Simulation summary

When the band of the S-H stretch of SH bonded to Zn (one mode per cell) at the reacting site before the step S-H* + MoO2Cl2 → S-MoO2Cl* + HCl on zinc-blende ZnS(110) with 1 ML of H₂S (one per surface Zn), one-third dissociated into SH and H (in-plane cell area of 1.2 nm²) is calculated with rev-vdW-DF2, the harmonic vibrational frequency is 2551 cm^-1.
When a gain peak (mostly the Mo-O stretch of O bonded to Mo) in the infrared difference spectrum (after less before, reacting groups only, field normal to the surface, 20 cm-1 line width) of the step O-H* + O-MoO2Cl* → (O)2MoO2* + HCl (earlier: MoO2Cl2 binds at O-H and loses Cl as HCl) on hydroxylated (-111)-oriented monoclinic HfO₂ surface with 2.3 × 10¹⁴ terminal and 2.3 × 10¹⁴ bridging OH per cm² (in-plane cell area of 1.3 nm²) is calculated with r²SCAN+rVV10 (remark: such values missed their lab check in r2SCAN+rVV10; other bonds also changed, which the equation doesn't show; the product may have lower forms), the harmonic vibrational frequency is 1016 cm^-1.
When the band of the Si-O stretch of OH bonded to Hf and Si (one mode per cell) at the reacting site after the step O-HfBr3* + H → O-HfBr2* + HBr (earlier: HfBr4 binds at O-H and loses Br as HBr) on α-cristobalite SiO₂(101) surface with 4.9 single silanol groups per nm² (in-plane cell area of 1.6 nm²) is calculated with PBEsol (remark: such values missed their lab check in r2SCAN+rVV10; the product may have lower forms; less sure, as it couples to atoms that were held), the harmonic vibrational frequency is 783 cm^-1.
We ran PBEsol on the band of the symmetric C-H stretch of CH3 bonded to Si (3 modes per cell) at the reacting site after the step SiMe3(NMe2) → SiMe3* + NMe2* on bare hexagonal La₂O₃(0001) (in-plane cell area of 1.2 nm²) (remark: such values missed their lab check in r2SCAN+rVV10; the product may have lower forms) and found that its intensity-weighted mean harmonic frequency is 2898 cm^-1.